formula; space group; system; method; e²qQ/h for ⁶⁹Ga [MHz]; N↑ − N↓ in the atom's Voronoi cell [electrons]
β-Ga2O3; C2/m; Ca on Ga's site next to a vacancy of O, charge +3, spin 1, on the Ga site with 4 O at a mean 1.84 Å and the O site with 3 Ga at a mean 1.91 Å, about C1 symmetry, nucleus: Ga with 4 O at 1.83 to 1.85 Å, 3.32 Å from the atom with the most spin; r2SCAN on HSE06 geometries; 15.2; -0.004
wurtzite gallium nitride; P63mc; Fe–Li complex (Fe_Ga–Li_i), charge +1, spin 5/2, about Cs symmetry, nucleus: Ga with 4 N at 1.94 to 1.95 Å, 3.2 Å from the atom with the most spin, mean of 2 alike; PBEsol on HSE06 geometries; -2.80; 0.014